[DFT-PBEsol] YbWF6 (Fm-3m) (remark: doubtful: the average over energy may be far from the value at the Fermi level itself, and can even change the other way): density of states within about 0.2 eV of the Fermi energy = 1.796 states/eV per atom
[BLYP] PtGe (platinum monogermanide) (P3m1), in the SnGe lattice: density of states within about 0.2 eV of the Fermi energy = 1.027 states/eV per atom
[DFT-HSE06] LaZnGa (P63/mmc): density of states within about 0.2 eV of the Fermi energy = 0.340 states/eV per atom
[r2SCAN+SOC] Hf3VN (Pm-3m) (remark: doubtful: a missing or small moment may come from starting with too little spin, or none): density of states within about 0.2 eV of the Fermi energy = 0.700 states/eV per atom
[DFT-HSE06] NbVAu2 (P4/mmm): density of states within about 0.2 eV of the Fermi energy = 0.623 states/eV per atom, ⟨vF⟩ = 4.882 10⁵ m/s
[DFT (LDA)] β-tungsten monoboride, under uniaxial strain of -1.2% in the [010] direction: density of states within about 0.2 eV of the Fermi energy = 0.394 states/eV per atom, ⟨vF⟩ = 6.694 10⁵ m/s
[DFT-r2SCAN] SrLaAu2P2 (P-3m1), in the SrLaPt2P2 lattice: density of states within about 0.2 eV of the Fermi energy = 0.338 states/eV per atom
[MS-PBEl] CaRu3B2 (P6/mmm), on the lattice of CaCo3B2: density of states within about 0.2 eV of the Fermi energy = 0.736 states/eV per atom